First-principles data

clean α-Al2O3(0001) surface, surface Al atom (bonded to 3 O, and to C of the adsorbate; 0.7 Å above the adsorbate-free surface's top heavy atom) beside reacted SiMe3(OH) (split into C2H7OSi (on Al and O) and CH3 (on Al)), coverage 0.73 per nm² by PBEsol ΔSCF on r2SCAN+rVV10 geometries (remark: its lab check passed, but had no case like this; its calibration, in a metal, may not carry over; other products may be lower) → Al 2p3/2 core ionization energy (relative to the vacuum level of the surface with no adsorbate, calibrated using one experimental peak) 77.93 eV